Relaxed structures from a DFT study of N on O's site next to Y on Hf's site in HfSiO4 (I41/amd)

They can include metastable forms, forms that only their symmetry keeps from distorting, and reference structures, such as a clean host or a free molecule. Many lattices were held, and may come from another functional. Learned potentials proposed many of the starting structures, and made any amorphous part.

A supercell with the defect (15 Hf, 1 N, 63 O, 16 Si and 1 Y atoms, net moment 2 μB), relaxed in r2SCAN:
96
Lattice="-6.5812 -6.5812 -5.9708 -6.5812 6.5812 5.9708 -6.5812 6.5812 -5.9708" pbc="T T T"
O -13.145 0.43 -10.79
Si -13.119 1.647 -9.713
O -11.903 1.637 -8.643
O -14.303 1.68 -8.627
Hf -9.872 1.635 -8.204
O -9.871 -2.883 -7.773
O -9.871 -0.446 -7.782
O -9.871 3.713 -7.793
O -16.452 3.823 -7.843
O -13.154 3.726 -7.126
Si -9.871 -1.662 -6.71
Hf -13.164 1.651 -6.723
Si -9.871 4.924 -6.713
Si -16.452 4.968 -6.71
O -11.087 1.655 -6.304
O -8.656 1.655 -6.304
O -11.083 -1.651 -5.624
O -8.66 -1.651 -5.624
O -17.666 4.936 -5.634
O -15.239 4.937 -5.634
O -11.088 4.933 -5.641
O -8.655 4.934 -5.641
Hf -6.57 -1.644 -5.223
Si -9.871 1.685 -5.238
Hf -13.16 4.934 -5.223
Hf -6.582 4.934 -5.224
O -6.577 -3.724 -4.827
O -13.123 0.422 -4.804
O -6.619 0.422 -4.804
O -13.129 2.865 -4.807
O -6.613 2.865 -4.807
O -13.18 7.012 -4.819
O -9.872 6.985 -4.203
O -9.872 0.479 -4.149
O -9.871 2.883 -4.15
O -16.453 6.997 -4.149
Hf -9.871 -1.514 -3.677
Si -13.149 1.646 -3.741
Si -6.594 1.646 -3.741
Hf -16.452 4.932 -3.725
Hf -9.871 4.926 -3.713
Si -13.205 8.228 -3.742
O -5.369 -1.652 -3.314
O -7.795 -1.638 -3.316
O -14.379 4.934 -3.313
O -11.951 4.935 -3.317
O -7.791 4.935 -3.318
O -5.363 4.934 -3.313
O -14.368 1.644 -2.675
O -11.941 1.649 -2.652
O -7.802 1.648 -2.652
O -5.375 1.645 -2.675
O -14.422 8.219 -2.672
O -12.022 8.262 -2.656
Hf -3.29 1.631 -2.282
Si -6.581 -1.647 -2.236
Hf -9.871 1.667 -2.233
Si -13.164 4.937 -2.239
Si -6.579 4.937 -2.239
Y -9.872 8.196 -2.164
O -9.871 -0.366 -1.789
O -3.29 -0.445 -1.822
O -9.871 3.667 -1.798
O -9.87 6.041 -1.831
O -6.592 -0.43 -1.166
O -13.165 3.72 -1.164
O -6.578 3.72 -1.164
O -13.166 6.147 -1.156
O -6.577 6.147 -1.156
O -13.17 10.308 -1.155
Hf -13.136 1.642 -0.762
Hf -6.607 1.642 -0.762
Hf -13.16 8.232 -0.752
Si -9.871 4.881 -0.727
O -4.524 1.575 -0.389
O -2.056 1.575 -0.388
O -11.085 1.646 -0.321
O -8.658 1.646 -0.321
O -11.134 8.218 -0.218
O -8.609 8.218 -0.218
O -11.085 4.91 0.348
O -8.658 4.909 0.349
Si -3.29 1.498 0.626
Hf -6.591 4.938 0.748
Si -9.871 1.636 0.755
Si -9.871 8.218 0.782
O -6.584 2.858 1.144
N -3.29 2.993 1.546
O -9.872 2.852 1.827
O -9.871 6.996 1.851
O -9.871 9.44 1.852
Hf -9.871 4.918 2.254
O -7.792 4.929 2.657
O -5.366 4.944 2.655
Si -6.58 4.934 3.734
O -6.569 6.152 4.804

A supercell with the defect (15 Hf, 1 N, 63 O, 16 Si and 1 Y atoms, net moment 2 μB), relaxed in HSE06:
96
Lattice="-6.5812 -6.5812 -5.9708 -6.5812 6.5812 5.9708 -6.5812 6.5812 -5.9708" pbc="T T T"
O -13.145 0.432 -10.791
Si -13.121 1.646 -9.711
O -11.905 1.638 -8.641
O -14.303 1.678 -8.623
Hf -9.871 1.635 -8.206
O -16.452 3.826 -7.854
O -9.872 -2.879 -7.775
O -9.871 -0.449 -7.787
O -9.871 3.715 -7.794
O -13.156 3.729 -7.125
Si -9.871 -1.66 -6.71
Hf -13.165 1.65 -6.723
Si -9.871 4.923 -6.714
Si -16.452 4.964 -6.715
O -11.084 1.657 -6.306
O -8.658 1.656 -6.306
O -8.663 -1.65 -5.622
O -11.08 -1.65 -5.622
O -17.663 4.933 -5.635
O -15.242 4.933 -5.635
O -11.085 4.936 -5.639
O -8.658 4.936 -5.639
Hf -6.573 -1.644 -5.223
Si -9.871 1.688 -5.238
Hf -13.161 4.934 -5.224
Hf -6.582 4.934 -5.224
O -6.583 -3.727 -4.827
O -13.126 0.425 -4.807
O -6.617 0.425 -4.807
O -13.131 2.862 -4.81
O -6.612 2.862 -4.81
O -13.178 7.013 -4.82
O -9.871 6.991 -4.194
O -9.871 0.486 -4.146
O -9.871 2.884 -4.149
O -16.453 6.999 -4.149
Hf -9.871 -1.502 -3.678
Si -13.149 1.645 -3.742
Si -6.594 1.645 -3.741
Hf -16.453 4.933 -3.726
Hf -9.871 4.927 -3.711
Si -13.202 8.226 -3.74
O -5.373 -1.652 -3.316
O -7.794 -1.635 -3.318
O -14.377 4.934 -3.316
O -11.953 4.935 -3.319
O -7.79 4.935 -3.319
O -5.366 4.934 -3.316
O -14.365 1.645 -2.673
O -11.943 1.648 -2.651
O -7.8 1.648 -2.65
O -5.378 1.645 -2.673
O -14.418 8.218 -2.67
O -12.021 8.259 -2.651
Hf -3.29 1.631 -2.283
Si -6.583 -1.647 -2.237
Hf -9.871 1.669 -2.231
Si -13.164 4.937 -2.239
Si -6.579 4.937 -2.239
Y -9.871 8.189 -2.152
O -9.871 -0.368 -1.792
O -3.29 -0.448 -1.825
O -9.872 3.668 -1.799
O -9.872 6.036 -1.831
O -6.593 -0.432 -1.164
O -13.165 3.723 -1.162
O -6.578 3.723 -1.162
O -13.165 6.144 -1.155
O -6.578 6.145 -1.155
O -13.168 10.31 -1.154
Hf -13.135 1.641 -0.762
Hf -6.607 1.641 -0.762
Hf -13.159 8.231 -0.752
Si -9.872 4.879 -0.725
O -4.522 1.572 -0.392
O -2.058 1.572 -0.392
O -11.083 1.647 -0.322
O -8.66 1.647 -0.322
O -11.13 8.218 -0.219
O -8.613 8.218 -0.219
O -11.083 4.908 0.351
O -8.66 4.908 0.351
Si -3.29 1.481 0.618
Hf -6.589 4.938 0.748
Si -9.871 1.637 0.755
Si -9.871 8.218 0.785
O -6.578 2.854 1.144
N -3.29 2.991 1.537
O -9.872 2.849 1.829
O -9.871 6.998 1.855
O -9.872 9.437 1.857
Hf -9.871 4.916 2.255
O -7.788 4.929 2.654
O -5.367 4.946 2.653
Si -6.579 4.934 3.734
O -6.568 6.148 4.807

A supercell with the defect (15 Hf, 1 N, 63 O, 16 Si and 1 Y atoms, net moment 2 μB), relaxed in PBEsol:
96
Lattice="-6.5812 -6.5812 -5.9708 -6.5812 6.5812 5.9708 -6.5812 6.5812 -5.9708" pbc="T T T"
O -13.146 0.428 -10.8
Si -13.12 1.646 -9.713
O -11.902 1.635 -8.631
O -14.307 1.678 -8.616
Hf -9.871 1.636 -8.202
O -9.872 -2.886 -7.789
O -9.872 -0.445 -7.787
O -9.872 3.713 -7.801
O -16.452 3.815 -7.845
O -13.153 3.724 -7.116
Si -9.872 -1.669 -6.713
Hf -13.165 1.65 -6.723
Si -9.872 4.926 -6.712
Si -16.452 4.969 -6.709
O -11.089 1.657 -6.313
O -8.654 1.657 -6.313
O -11.086 -1.657 -5.616
O -8.657 -1.657 -5.616
O -17.669 4.936 -5.624
O -15.237 4.936 -5.624
O -11.09 4.935 -5.63
O -8.653 4.935 -5.63
Hf -6.567 -1.646 -5.222
Si -9.871 1.685 -5.236
Hf -13.161 4.934 -5.223
Hf -6.582 4.934 -5.223
O -6.574 -3.722 -4.835
O -13.123 0.419 -4.814
O -6.62 0.418 -4.813
O -13.131 2.867 -4.816
O -6.612 2.867 -4.816
O -13.177 7.009 -4.829
O -9.871 6.99 -4.198
O -9.871 0.473 -4.143
O -9.871 2.885 -4.138
O -16.453 6.996 -4.138
Hf -9.871 -1.528 -3.679
Si -13.149 1.644 -3.741
Si -6.594 1.644 -3.741
Hf -16.453 4.93 -3.727
Hf -9.872 4.932 -3.715
Si -13.203 8.227 -3.741
O -5.366 -1.652 -3.323
O -7.796 -1.64 -3.327
O -14.382 4.934 -3.322
O -11.949 4.938 -3.326
O -7.794 4.938 -3.326
O -5.361 4.934 -3.322
O -14.371 1.643 -2.665
O -5.372 1.643 -2.665
O -14.422 8.216 -2.661
O -11.939 1.647 -2.643
O -7.804 1.647 -2.643
O -12.017 8.259 -2.645
Hf -3.29 1.629 -2.281
Si -6.581 -1.648 -2.236
Hf -9.871 1.667 -2.234
Si -13.164 4.936 -2.239
Si -6.579 4.937 -2.239
Y -9.871 8.206 -2.176
O -9.871 -0.366 -1.797
O -3.29 -0.441 -1.831
O -9.872 3.672 -1.811
O -9.872 6.055 -1.841
O -6.592 -0.428 -1.157
O -13.164 3.717 -1.155
O -6.579 3.718 -1.155
O -13.171 6.148 -1.145
O -6.572 6.148 -1.145
O -13.171 10.305 -1.145
Hf -13.137 1.642 -0.761
Hf -6.605 1.642 -0.761
Hf -13.159 8.231 -0.752
Si -9.872 4.888 -0.73
O -4.526 1.582 -0.397
O -2.055 1.582 -0.397
O -11.087 1.647 -0.331
O -8.656 1.647 -0.331
O -11.137 8.217 -0.233
O -8.607 8.217 -0.234
O -11.087 4.912 0.356
O -8.657 4.912 0.356
Si -3.29 1.528 0.637
Hf -6.595 4.935 0.749
Si -9.872 1.637 0.756
Si -9.872 8.217 0.776
O -6.587 2.859 1.136
N -3.29 3.007 1.56
O -9.872 2.855 1.838
O -9.872 6.993 1.855
O -9.872 9.441 1.856
Hf -9.872 4.919 2.253
O -7.796 4.929 2.648
O -5.365 4.941 2.645
Si -6.581 4.933 3.735
O -6.57 6.153 4.814

A supercell with the defect (15 Hf, 1 N, 63 O, 16 Si and 1 Y atoms, net moment 2 μB), relaxed in RPBE:
96
Lattice="-6.5812 -6.5812 -5.9708 -6.5812 6.5812 5.9708 -6.5812 6.5812 -5.9708" pbc="T T T"
O -13.146 0.425 -10.789
Si -13.123 1.647 -9.713
O -11.902 1.636 -8.641
O -14.316 1.683 -8.63
Hf -9.871 1.635 -8.202
O -9.871 -2.89 -7.778
O -9.872 -0.442 -7.778
O -9.871 3.709 -7.791
O -16.452 3.806 -7.837
O -13.152 3.721 -7.126
Si -9.872 -1.668 -6.712
Hf -13.167 1.651 -6.725
Si -9.871 4.927 -6.712
Si -16.452 4.964 -6.71
O -11.093 1.655 -6.304
O -8.65 1.655 -6.304
O -11.09 -1.655 -5.626
O -8.653 -1.656 -5.626
O -17.672 4.932 -5.635
O -15.233 4.932 -5.635
O -11.093 4.936 -5.64
O -8.649 4.936 -5.64
Hf -6.568 -1.645 -5.222
Si -9.872 1.683 -5.237
Hf -13.16 4.935 -5.223
Hf -6.582 4.935 -5.223
O -6.574 -3.718 -4.827
O -13.123 0.416 -4.803
O -6.621 0.415 -4.803
O -13.131 2.871 -4.806
O -6.612 2.871 -4.806
O -13.176 7.006 -4.818
O -9.871 0.469 -4.152
O -9.871 6.985 -4.2
O -9.871 2.888 -4.149
O -16.453 6.991 -4.149
Hf -9.871 -1.529 -3.679
Si -13.15 1.645 -3.741
Si -6.593 1.645 -3.741
Hf -16.453 4.93 -3.727
Hf -9.871 4.932 -3.712
Si -13.201 8.228 -3.742
O -5.362 -1.651 -3.313
O -7.8 -1.644 -3.317
O -14.386 4.935 -3.312
O -11.945 4.939 -3.316
O -7.798 4.939 -3.316
O -5.357 4.934 -3.312
O -14.375 1.643 -2.675
O -11.936 1.648 -2.653
O -7.807 1.648 -2.653
O -5.368 1.643 -2.674
O -14.422 8.216 -2.671
O -12.008 8.264 -2.659
Hf -3.29 1.63 -2.281
Si -6.581 -1.648 -2.236
Hf -9.871 1.666 -2.235
Si -13.164 4.938 -2.239
Si -6.579 4.938 -2.239
Y -9.871 8.204 -2.176
O -9.871 -0.367 -1.788
O -3.29 -0.436 -1.821
O -9.872 3.67 -1.801
O -9.872 6.06 -1.829
O -6.593 -0.424 -1.167
O -13.166 3.715 -1.165
O -6.577 3.715 -1.165
O -13.168 6.153 -1.156
O -6.575 6.153 -1.156
O -13.172 10.302 -1.155
Hf -13.136 1.643 -0.761
Hf -6.606 1.643 -0.761
Hf -13.158 8.232 -0.754
Si -9.872 4.889 -0.729
O -4.529 1.584 -0.382
O -2.051 1.583 -0.383
O -11.09 1.647 -0.321
O -8.653 1.647 -0.32
O -11.138 8.217 -0.227
O -8.605 8.217 -0.228
O -11.09 4.913 0.347
O -8.653 4.913 0.347
Si -3.29 1.521 0.64
Hf -6.594 4.936 0.749
Si -9.871 1.636 0.756
Si -9.872 8.217 0.775
O -6.587 2.863 1.144
N -3.289 2.999 1.56
O -9.872 2.858 1.828
O -9.871 6.989 1.845
O -9.872 9.444 1.846
Hf -9.871 4.919 2.253
O -7.799 4.93 2.658
O -5.361 4.936 2.655
Si -6.58 4.933 3.734
O -6.568 6.157 4.804
